Simulation summary

OH-terminated a-SiO₂, reconstructed, with 0.7 Cl/nm² substituted for OH, recoil ejection of Cl from the surface, single trajectory, Cl bonded to 1 surface Si atom and 0.81 Å lower than the highest atom, given 6.207 eV of kinetic energy along the outward normal, 1.45 nm² supercell, T = 0 K | r2SCAN molecular dynamics (remark: a learned potential made the glass) | peak magnitude of the restoring force acting on the Cl recoil 3.22 eV/Å | displacement of Cl along the outward surface normal at the maximum restoring force 0.73 Å | trajectory angle to the surface normal upon detachment of the chlorine 43 ° | tangential kinetic energy of the chlorine atom as it breaks free of the surface 0.30 eV | instantaneous kinetic energy of the substrate atoms as the Cl breaks clear 0.41 eV | maximum atomic displacement in the slab as the Cl atom clears the surface 0.34 Å